r2SCAN+rVV10 predicts that non-crystalline Sb36Te31Se33 (remark: a learned potential made the glass) has a harmonic heat capacity (100 K) of 0.185 J/(g K), a harmonic heat capacity (150 K) of 0.206 J/(g K), a harmonic heat capacity (200 K) of 0.215 J/(g K), a harmonic heat capacity (250 K) of 0.219 J/(g K), a harmonic heat capacity (300 K) of 0.222 J/(g K) and a harmonic heat capacity (400 K) of 0.224 J/(g K).

r2SCAN+rVV10 predicts that non-crystalline 87.2HfO2·10.3SiO2·2.6Al2O3 (remark: a learned potential made the glass) has a harmonic heat capacity (500 K) of 0.348 J/(g K) and a harmonic heat capacity (600 K) of 0.361 J/(g K).